Simulation summary

Formula; Space group; Case; Functional; Remark; Result
HfRhSi; Pnma; -; r2SCAN; -; bulk modulus 203 GPa
Mg2Zn3Se2Te3; Cm; -; r2SCAN; -; "lattice constant a 7.416 Å; lattice constant b 4.282 Å; lattice constant c 17.69 Å"
Sr2MgGa3Al4; C222; Li substituting for Ga (5-fold site), 1 in 9; HSE12s; -; density of states within about 0.4 eV of the Fermi level 0.240 states/eV per atom
Pd12TeSeS2; Imm2; -; SOGGA; -; density of states within about 0.4 eV of the Fermi level 0.626 states/eV per atom
IrRhP4; Pc; -; v2-sregTM; -; electron effective mass 1.25 m_e
PtCu3; P6_3/mmc; (0001)-oriented surface, 10.6 Å slab; LDA; doubtful: it includes the strain energy of another functional's geometry; surface energy 1.85 J/m2
LuPtAl; Pnma; -; HSEsol+SOC; -; calculated band gap 0.00 eV
AgAlClBr3; P1; -; PBEsol; -; calculated band gap 3.14 eV
BaPdGe; P2_13; (001)-oriented surface, 13.5 Å slab; HSE06; -; density of states within about 0.2 eV of the Fermi level 0.404 states/eV per atom
TaNbW2Se8; P3m1; neutral W vacancy defect (Vac_W) (site 1 of 2), 36-site supercell; HSE06; -; density of states within about 0.4 eV of the Fermi level 0.484 states/eV per atom
Co4NiPtAl6; C2/m; -; PBEsol+DMFT; -; "largest lasting moment of a d shell in the paramagnet 0.344 μB; largest instantaneous moment of a d shell 1.345 μB; mass enhancement of the quasiparticles 1.583"
Nb5S4; I4/m; -; PBEsol; -; volume 16.8 Å³/atom
Ru3GeSi2; P4/mmm; neutral Ru-on-Si antisite defect (Ru_Si), 24-site supercell; r2SCAN; -; "mean outward shift of the defect site's first shell of neighbours 0.052 Å; largest shift of a host atom 0.065 Å"
Hf4Ti4C5; R3m; -; HSE06; -; density of states within about 0.4 eV of the Fermi level 0.324 states/eV per atom
BiGaO3; R-3; -; r2SCAN; -; volume 15.5 Å³/atom
ScAgTe2; R3m; neutral Ag-on-Te antisite defect (Ag_Te) (4-fold site), 28-atom supercell, elemental reference states; r2SCAN; -; formation energy 3.44 eV